{"compound": "gas-phase adduct of GeCl₃OH with H₂O preceding protonolysis to GeCl₂(OH)₂ and HCl", "system": "total electron spin 0", "method": "ωB97X-D3(BJ)", "Ge-Cl distance (bond that the reaction breaks) [Å]": 2.13, "Ge-Cl Mayer bond order (bond that the reaction breaks)": 1.05, "H-O distance (bond that the reaction breaks) [Å]": 0.97, "H-O Mayer bond order (bond that the reaction breaks)": 0.98, "Ge-O distance (bond that the reaction forms) [Å]": 3.28, "Ge-O Mayer bond order (bond that the reaction forms)": 0.06}
{"compound": "exchange reaction GeCl(CH₃)₃(g) + Al(CH₃)₃(g) → Ge(CH₃)₄(g) + Al(CH₃)₂Cl(g)", "method": "ωB97X-D3(BJ)", "Ge-Cl distance (reacting bond in the first reactant) [Å]": 2.18, "Ge-Cl Mayer bond order (reacting bond in the first reactant)": 0.95, "Hirshfeld charge on the Ge in the first reactant [e]": 0.42, "Al-C distance (reacting bond in the second reactant) [Å]": 1.96, "Al-C Mayer bond order (reacting bond in the second reactant)": 1.05, "Hirshfeld charge on the Al in the second reactant [e]": 0.59}